DFT results

1. clean β-Si3N4(0001) surface, Cl atom (in Cl3Si; bonded to Si; one of 2 alike) of reacted SiCl4 (split into Cl3Si (on N and Si) and Cl (on Si)), at a coverage of 0.67/nm²: r2SCAN+rVV10 (remark: the surface is metastable, as it has a lower form; other products may be lower) r(Cl-Si) 2.00 Å, height along the surface normal, measured from the adsorbate-free slab's topmost heavy atom 1.7 Å